Computed values

LDA predicts that ReMoS₄ (P6̄m2, hexagonal) has an electronic density of states near the Fermi level (within about 0.2 eV) of 0.556 states/eV per atom. HSE06@PBE gives SnWO5 (I4mm) (at 10 GPa) a calculated electronic band gap of 3.89 eV. PBE gives Cr₂CuScS₄ (P4/mmm, tetragonal) (P = 2.5 GPa) a V/N of 16.1 Å^3/atom. HSE06 gives ordered Mg₀.₆₂₅Cd₀.₃₇₅S (P222, orthorhombic) (remark: doubtful: it includes the strain energy of another functional's geometry) a ΔE vs. P4̄ order of 1.023 meV per atom.